At the r2SCAN level, ZnS (Pbam) shows a net magnetic moment of 0.00 μB per atom.